With r²SCAN ΔSCF on r²SCAN+rVV10 geometries, we obtain for a Ge atom (in GeH2; bonded to 2 H, and to 2 O of the surface) of the adsorbed product of the step O-H* + O-GeH3* → (O)2GeH2* + H2 (earlier: Ge2H6 binds at O-H and loses GeH3 as GeH4; GeH3 = germyl) on amorphous SiO₂ bearing 4.1 OH groups per square nanometer (coverage 0.69 per nm²) (remark: its lab check passed, but had no case like this; one small patch, and a learned potential made the glass; the surface is metastable, as it has a lower form; a 3p hole stands in for the 3d one; the product may have lower forms) a Ge 3d5/2 BE (vs. E_vac of the adsorbate-free surface, one-point calibration to experiment) of 37.83 eV.